{"compound": "Cl₇Fr₃Mn₂", "space_group": "I4/mmm", "method": "r2SCAN+U+rVV10", "magnitude of ms(Mn) with SOC [μ_B]": 4.47}
{"compound": "IrNi₃", "space_group": "P6₃/mmc", "method": "r²SCAN", "magnitude of ms(Ni) with SOC [μ_B]": 0.89, "magnitude of ms(Ir) with SOC [μ_B]": 0.88, "total spin magnetization with SOC [μB per formula unit]": 3.39}
{"compound": "NpO₅S", "space_group": "C2/c", "method": "r²SCAN", "magnitude of ms(Np) with SOC [μ_B]": 2.37, "total spin magnetization with SOC [μB per formula unit]": 2.88}
{"compound": "CrMnPtGa", "space_group": "F-43m", "method": "r²SCAN", "magnitude of ms(Cr) with SOC [μ_B]": 3.13, "magnitude of ms(Mn) with SOC [μ_B]": 3.92, "magnitude of ms(Pt) with SOC [μ_B]": 0.18, "total spin magnetization with SOC [μB per formula unit]": 0.99}
{"compound": "O₆PuRbU", "space_group": "C2/m", "method": "r2SCAN+U", "magnitude of ms(Pu) with SOC [μ_B]": 2.57, "total spin magnetization with SOC [μB per formula unit]": 2.84}
{"compound": "CrIr₂Mo", "space_group": "I4/mmm", "method": "r²SCAN", "magnitude of ms(Mo) with SOC [μ_B]": 0.51, "magnitude of ms(Cr) with SOC [μ_B]": 2.34}
{"compound": "berthierite (FeS₄Sb₂)", "method": "r²SCAN", "magnitude of ms(Fe) with SOC [μ_B]": 3.37}
{"compound": "CrCuInTe₃", "space_group": "P2₁/m", "method": "r2SCAN+rVV10", "magnitude of ms(Cr) with SOC [μ_B]": 3.23}
{"compound": "I₆PuRbTl₂", "space_group": "R3", "method": "r2SCAN+rVV10", "magnitude of ms(Pu) with SOC [μ_B]": 4.76, "total spin magnetization with SOC [μB per formula unit]": 4.87}
{"compound": "AgCl₂F₄Ir", "space_group": "C2/m", "method": "r²SCAN", "magnitude of ms(Ag) with SOC [μ_B]": 0.15, "magnitude of ms(Ir) with SOC [μ_B]": 0.66, "total spin magnetization with SOC [μB per formula unit]": 1.77}
{"compound": "Ag₂PuRb₂S₄", "space_group": "C2/m", "method": "r2SCAN+rVV10", "magnitude of ms(Pu) with SOC [μ_B]": 3.93}
{"compound": "F₃FrOV", "space_group": "Pbam", "method": "r2SCAN+U", "magnitude of ms(V) with SOC [μ_B]": 0.73}